First-principles data

initially bare amorphous HfO2, with O replaced by 2 Br at 0.8 per nm², recoil ejection of HfBr from the surface, outward-normal kick to the whole HfBr group incl. shared ligands, 5 Hf-O and 1 Br-Hf bonds to the surface, Hf 1.65 Å below the highest atom, 1.19 nm² cell, 0 K, one trajectory, 20.77 eV recoil, departing fragment = kicked atoms plus ligands that stayed on them, minus any that broke away / r2SCAN molecular dynamics (remark: a learned potential made the glass) / magnetization inside the outgoing fragment's atomic spheres at 119.21 fs 0.00 Bohr magnetons / magnetization inside the outgoing fragment's atomic spheres at 145.34 fs 0.00 Bohr magnetons / magnetization inside the outgoing fragment's atomic spheres at 172.34 fs 0.00 Bohr magnetons / magnetization inside the outgoing fragment's atomic spheres at 205.34 fs 0.00 Bohr magnetons / magnetization inside the outgoing fragment's atomic spheres at 249.28 fs 0.00 Bohr magnetons / magnetization inside the outgoing fragment's atomic spheres at 291.28 fs 0.00 Bohr magnetons
(111)-oriented Si slab terminated with one H per top atom and then given 5.2 I-for-H substitutions per nm², recoil ejection of SiI from the surface, kick along the outward normal to the group SiI as a whole, which has 3 Si-Si bonds to the surface and whose Si lies 2.45 Å below the highest atom, 1.15 nm² cell at 0 K, one trajectory after a recoil of 29.17 eV, the departing fragment being the kicked atoms with any ligands that hung on them, less any that have broken away / r2SCAN molecular dynamics / magnetization inside the outgoing fragment's atomic spheres at 8.77 fs 0.00 Bohr magnetons / magnetization inside the outgoing fragment's atomic spheres at 17.8 fs 0.00 Bohr magnetons / magnetization inside the outgoing fragment's atomic spheres at 26.93 fs 0.00 Bohr magnetons / magnetization inside the outgoing fragment's atomic spheres at 36.19 fs 0.00 Bohr magnetons / magnetization inside the outgoing fragment's atomic spheres at 45.59 fs 0.00 Bohr magnetons / magnetization inside the outgoing fragment's atomic spheres at 55.16 fs 0.13 Bohr magnetons